Calculated properties

According to r2SCAN, interstitial N at the coincidence interface of Si-terminated CoSi2(111) with N-terminated wurtzite AlN(000-1) (preferred interstitial site, one solute in every 1.10 nm², 9:13 surface cells coincident, 13.9° twist, AlN lattice strained by 0.7% and 0.7%) (remark: not checked against measurements; an idealized interface, with no sites tried inside the AlN) has a segregation energy from its most stable form, which pushes one Co off its site into an interstice, in bulk CoSi2 (negative if bound) of -2.47 eV. According to RPBE, interstitial C at the Σ5 (310)[001] symmetric tilt grain boundary in fluorite CoSi2 (A = 0.89 nm² per solute) (remark: not checked against measurements; it's nearly two separate defects in one place) has a segregation energy from its most stable form, which pushes one Co off its site into an interstice, in bulk CoSi2 (negative if bound) (most stable site) of -1.21 eV.